monoclinic Co7AuIn4 (P2/m) was studied in MACE-MPA-0 (machine-learned potential) (remark: without LO-TO splitting), where its highest zone-center phonon equals 235 cm-1.
Ti2CO6 (C222) was studied in MACE-MPA-0 (machine-learned potential) (remark: without LO-TO splitting), where its highest zone-center phonon equals 991 cm-1.